First-principles data

Calculations on the F(O) defect in Sr₂TiOsO₆ (space group Fm3̄m) (1 in every 18 substituted) with HSE06 hybrid DFT (remark: doubtful: the cell isn't fully relaxed) yield a density of states N(E) averaged over approximately EF ± 0.4 eV of 0.182 states/eV per atom.
Calculations on the neutral Va(Nb) defect in TiNbO₄ (space group Pmma) (supercell of 24 atoms) with optB88-vdW yield a density of states N(E) averaged over approximately EF ± 0.4 eV of 0.182 states/eV per atom, a spin polarization around the Fermi energy of -71.92 %, a net μ_spin per cell of 1 μB and a maximum site-projected spin moment of 0.401 μB.
Calculations on the Re(Nb) defect (5-fold site) in tetragonal Nb₄N₃ (1 in every 20 substituted) with MS-B86bl yield a density of states N(E) averaged over approximately EF ± 0.4 eV of 0.370 states/eV per atom.
Calculations on CoPdO₃ (space group R3̄) with DFT (PBEsol) yield a density of states N(E) averaged over approximately EF ± 0.4 eV of 0.655 states/eV per atom.
With DFT (PBEsol), we obtain for MgIrPtZn (space group F-43m) a density of states N(E) averaged over approximately EF ± 0.4 eV of 0.294 states/eV per atom.
With optPBE-vdW, we obtain for FeIr₄ZnGa₂ (space group P4/mmm) a density of states N(E) averaged over approximately EF ± 0.4 eV of 0.435 states/eV per atom, a spin polarization around the Fermi energy of -30.87 % and a maximum site-projected spin moment of 3.119 μB.
Calculations on Mn substituting for Cu in MgHfNiCu (space group F-43m) (1 in 8) with r2SCAN meta-GGA yield a density of states N(E) averaged over approximately EF ± 0.4 eV of 0.630 states/eV per atom.
With HSE06 hybrid DFT, we obtain for the P(C) defect (next to 4 Si) in ordered Ge₀.₅Si₂.₅C (space group P3m1) (1 in every 8 substituted) a density of states N(E) averaged over approximately EF ± 0.4 eV of 0.125 states/eV per atom.
Calculations on Pt₄NiCo₅ (space group Cmmm) with DFT (PBEsol) yield a density of states N(E) averaged over approximately EF ± 0.4 eV of 1.175 states/eV per atom, a spin polarization around the Fermi energy of -55.85 %, a Hill-averaged shear modulus GH of 122.3 GPa, a VRH-averaged elastic modulus E of 315.2 GPa, a highest zone-center phonon frequency of the computed cell of 250.4 cm^-1 and a maximum site-projected spin moment of 1.844 μB.
With DFT (PBEsol), we obtain for Ti₂Ni (space group Fd3̄m) a density of states N(E) averaged over approximately EF ± 0.4 eV of 1.485 states/eV per atom.
Calculations on the neutral Ir(Au) defect in V₆IrAu (space group Pm3̄) (supercell of 32 atoms) with OFR2 yield a density of states N(E) averaged over approximately EF ± 0.4 eV of 1.003 states/eV per atom.
Calculations on the neutral Tiᵢ defect in Ti₈N₃O (space group C2/m) (supercell of 36 atoms) with vdW-DF3-opt2 yield a density of states N(E) averaged over approximately EF ± 0.4 eV of 0.716 states/eV per atom.
Calculations on Ca₃Ni₄Si₄ (space group I4̄3m) with HSEsol yield a density of states N(E) averaged over approximately EF ± 0.4 eV of 0.420 states/eV per atom.
Calculations on SnSi₃C (space group C2/m) with r2SCAN meta-GGA yield a density of states N(E) averaged over approximately EF ± 0.4 eV of 0.199 states/eV per atom.
Calculations on the Mn(Sn) defect in D019 Ti₃Sn (16.7% Mn substitution) with HISS (remark: doubtful: the cells may be in different spin or electronic states, so their differences needn't come from the stated change) yield a density of states N(E) averaged over approximately EF ± 0.4 eV of 0.337 states/eV per atom.
With BLYP, we obtain for the Lu(Sr) defect in SrCuSb (space group P6₃/mmc) (25% Lu substitution) a density of states N(E) averaged over approximately EF ± 0.4 eV of 0.302 states/eV per atom.